Calculated properties

CH2NCH adsorbed on Si-terminated tetragonal WSi2(112) by rev-vdW-DF2 -> net adsorbate charge (Bader partitioning of the electron density) -1.61 e, ΔΦ<sub>ads</sub> at an area of 1.24 nm² per adsorbate -0.58 eV, largest harmonic frequency of the adsorbed species 3017 cm⁻¹
amorphous SiO2 with 4.1 OH per nm², Cl atom (in a molecule with no bond to the surface; bonded to Hf; accepting 2 H bonds from O) of intact adsorbed HfCp2Cl2, coverage 0.69 per nm² by HSE06 ΔSCF on r2SCAN+rVV10 geometries (remark: its lab check passed, but had no case like this; one small patch, and a learned potential made the glass; the surface is metastable, as it has a lower form) -> Cl 2p3/2 binding energy (referenced to the vacuum level of the adsorbate-free surface, calibrated to one measured line) 204.48 eV